r2SCAN meta-GGA run on H-terminated Ge(100)-(2×1) (one H per dimer atom), recoil ejection of H from the surface, velocity given to the outermost H atom at 50° from the outward normal, random unshadowed azimuth, 1 H-Ge bond to the surface, 1.28 nm² cell, T = 0 K (remark: Bader's method divides the host's own bonds unreliably) finished: mean Bader charge on the bonded Ge neighbors before the kick = 0.28 e